Calculated properties

Task: estimate the r²SCAN+rVV10 result for an inhibitor layer of benzenethiol (bound by PhSH → C6H5S* + ½ H2) on bare tungsten(110) (1.48 nm² supercell, coverage of 0.7 molecules/nm²).
Answer: mean length of the S-W bonds to the surface 2.51 Å, mean length of the C-W bonds to the surface 2.45 Å, mean Bader charge of a molecule's largest adsorbed fragment -1.66 e and change in the cell's dipole moment from the uninhibited surface (positive if its positive end points outward) 0.51 e Å